rhombohedral zinc silicon nitride [R3m] was studied in DFT (PBEsol) (remark: doubtful), where its average electronic part of the relative permittivity equals 6.102.
orthorhombic Ga2BP3 [Imm2] ((001) in-plane biaxial strain of +1.5%) was studied in DFT (PBEsol) (remark: doubtful), where its average electronic part of the relative permittivity equals 10.94 and its zero-frequency electronic refractive index (directional average) equals 3.308.